Computed values

crystal	space group	system	functional	remark	result
bare Ag(111)	-	ordered monolayer of the carboxylic acid C13H23F3O2 (R-COOH → RCOO* + ½ H2, R = 12,12,12-trifluorododecyl), 4.63 molecules per nm², 1 per cell	optB88-vdW on rev-vdW-DF2 geometries	not checked against measurements; noisy by about 0.05 eV	work function of the uncoated surface 4.80 eV
zinc-blende ZnSe	-	Sb(Zn), charge state +1	DFT (r2SCAN)	-	on-site force constant of Sb (in any direction) 7.6 eV/Å²
Si–N bond-breaking reaction between H₃PO₄ and SiF₃-NHSiH₃ (silicon nitride in the cluster approximation) under aqueous conditions	-	with 4 extra explicit water molecules and 1 M etchant, via an associative route	ωB97M-V/SMD//B3LYP-D4	this method missed its lab check; another path, with a much lower barrier, may be taken instead; ωB97M-V's Si-N barriers are far below those from measured etch rates	gas-phase electronic part of the Gibbs energy barrier at 25 °C 75.5 kJ/mol; continuum solvation part of the Gibbs energy barrier at 25 °C -10.6 kJ/mol; zero-point part of the Gibbs energy barrier at 25 °C -12.9 kJ/mol; thermal enthalpy part of the Gibbs energy barrier at 25 °C 1.1 kJ/mol; entropic (-TΔS) part of the Gibbs energy barrier at 25 °C -5.4 kJ/mol
Ni(PF3)4 adsorbed on Ni/Si-terminated NiSi(111) precovered with 7.8 Ni per nm²	-	1.54 nm² cell	optB88-vdW//rev-vdW-DF2	the same calculation in rev-vdW-DF2 missed its lab check on clean surfaces; an adsorbed state may be short-lived	adsorption energy (negative if bound) -0.99 eV
low-density non-crystalline InGaZnO₄ (mass density 5.24 g/cm³)	-	Zn atom (bonded to 4 O; 3.02 Å from the defect) at an O vacancy holding two H (charge 0; as two H on metals; the missing O was bonded to 1 In, 1 Ga and 1 Zn; nearest metals Ga at 1.7 Å, Zn at 2.0 Å, In at 2.6 Å, Zn at 3.0 Å and In at 3.6 Å)	DFT (r2SCAN)	not checked against measurements; a learned potential made the glass; includes a lasting rearrangement of the glass; with the core hole its sign may differ	initial-state Zn 1s binding-energy shift (relative to its element's mean in the defect-free film) 0.52 eV; initial-state Zn 1s binding-energy shift (relative to the same atom without the defect) 0.12 eV
a Si vacancy near the interface of SiO2 on Si0.75Ge0.25(001) strained to Si	-	7.8 Å into the Si0.75Ge0.25 from interface 1, at a site bonded to 1 Ge + 3 Si	HISS	one site in one model; one charge is only metastable; the same calculation in HSE06 missed its lab check	transition level above valence band of Si0.75Ge0.25 (+2/+1) -0.28 eV
HfSiO4	I41/amd	N on O's site	DD-RSH-CAM	this method missed its lab check on levels	emission width at 300 K (electron capture at charge 0) 0.79 eV
h-BN	-	Be(B)-Be(B) pair, at the measured lattice, charge +1, spin 3/2, about C1 symmetry, nucleus: B with 3 N at 1.42 to 1.45 Å, 3.12 Å from the atom with the most spin	PBEsol on HSE06 geometries	-	isotropic ¹¹B hyperfine coupling a -5.15 MHz; axial ¹¹B hyperfine coupling b (A∥ = a + 2b) -0.90 MHz; quadrupole coupling eQVzz/h of ¹¹B 3.52 MHz; net spin on the atom (in its Voronoi cell) 0.001 electrons
hexagonal La₂O₃	P-3m1, #164	V(O)-Al(La) pair, charge -1, spin 1/2, on the O site with 4 La at a mean 2.39 Å, about Cs symmetry, nucleus: O with 4 La at 2.33 to 2.43 Å, 2.43 Å from the atom with the most spin, mean of 2 alike	DD-PBE0 on HSE06 geometries	-	isotropic ¹⁷O hyperfine coupling a -2.25 MHz; axial ¹⁷O hyperfine coupling b (A∥ = a + 2b) -3.92 MHz; quadrupole coupling eQVzz/h of ¹⁷O 1.02 MHz; net spin on the atom (in its Voronoi cell) 0.078 electrons
reaction AlCl₃* → AlCl₂* + Cl* on Al-terminated Al₃Ta(110) precovered with 8.6 Cl per nm²	-	surface cell area 1.4 nm²	harmonic transition-state theory on r2SCAN+rVV10//rev-vdW-DF2	the same calculation in rev-vdW-DF2 missed its lab check on clean surfaces' barriers; the surface itself rearranges; the layer rearranges into a higher form than its reference, and a lower one may exist; an adsorbed state may be short-lived; the layer has a lower arrangement that the search missed; the barrier may be far too high, as the path may not begin at the reactant's lowest pose; may include a further rebuilding of the surface; no saddle, and the path may rise further; may be too fast, as any rise to the separated fragments isn't counted; the reactant is unbound in this method, so this means little	log10 of the forward rate constant in s⁻¹ (200 °C) 3.0; log10 of the forward rate constant in s⁻¹ (300 °C) 4.4; log10 of the forward rate constant in s⁻¹ (400 °C) 5.4
individual O atom on an uncovered TiC(100) substrate	-	-	RPBE	the same calculation in r2SCAN+rVV10 missed its lab check on barriers	hopping diffusion barrier in the easiest direction 1.372 eV
ZnO(0001) (wurtzite, hydroxylated, 5.6 bridging OH/nm²)	-	surface O atom (bonded to H and 2 Zn; 0.2 Å above the adsorbate-free surface's top heavy atom) beside intact adsorbed SiMe2(NMe2)2, adsorbed at an areal density of 0.92/nm²	r2SCAN+rVV10	the slab has an unscreened polarization field; a bond of the surface opens	bond length O-H 0.96 Å; shortest bond length O-Zn 1.99 Å; longest bond length O-Zn 2.11 Å
bare Si0.5Ge0.5(100), with buckled dimers (p(2×2))	-	surface Si atom (bonded to 2 Si and Ge, and to O of the adsorbate; 0.7 Å below the adsorbate-free surface's top heavy atom) beside intact adsorbed EtOH, coverage 0.82 per nm²	PBEsol ΔSCF on r2SCAN+rVV10 geometries	one random arrangement of the alloy	core-level Si 2p3/2 binding energy (from the vacuum level of the adsorbate-free surface, calibrated to one measured line) 105.05 eV; core-level Si 2p3/2 binding-energy shift (relative to the substrate's own line) 0.76 eV
atomic H adsorbed on Si-terminated IrSi(011) (axes b < a < c) precovered with 8.9 Cl per nm²	-	1.57 nm² cell	rev-vdW-DF2	this method missed its lab check on clean surfaces	formation energy (against H2(g)) -0.57 eV; change in adsorption energy from the clean surface (positive if weaker) -0.21 eV
α-Al2O3	R-3c	F on O's site next to Hf on Al's site, charge 0	DFT (r2SCAN)	such values missed their lab check	initial-state O 1s binding-energy shift from the perfect crystal (one atom 2.1 Å from the defect's centre) 0.07 eV; initial-state O 1s binding-energy shift from the perfect crystal (one atom 2.2 Å from the defect's centre) -0.15 eV; initial-state O 1s binding-energy shift from the perfect crystal (one atom 2.5 Å from the defect's centre) -0.73 eV; initial-state O 1s binding-energy shift from the perfect crystal (one atom 2.6 Å from the defect's centre) -0.73 eV; initial-state O 1s binding-energy shift from the perfect crystal (one atom 2.7 Å from the defect's centre) -0.14 eV; initial-state O 1s binding-energy shift from the perfect crystal (one atom 3.0 Å from the defect's centre) 0.16 eV
clean c-TaN(100) with a distorted structure	-	I atom (bonded to Ta of the surface; one of 2 alike) of reacted SiI4 (split into I2Si (on Ta) and 2 × I (on Ta)), adsorbed at an areal density of 0.65/nm²	RPBE ΔSCF on r2SCAN+rVV10 geometries	its lab check passed, but had no case like this; the thin slab distorts; the surface is metastable, as it has a lower form; the slab is probably too thin, so it may be 0.4 eV off; other products may be lower	core-level I 3d5/2 binding energy (from the Fermi level, calibrated to one measured line) 619.35 eV